Simulation summary

TM run on Ba5SrS3I6 (Cm) (remark: doubtful: it includes the strain energy of another functional's geometry) finished: mixing energy relative to Sr2SI2 and Ba2SI2 in the R-3m structure = 3.310 meV/atom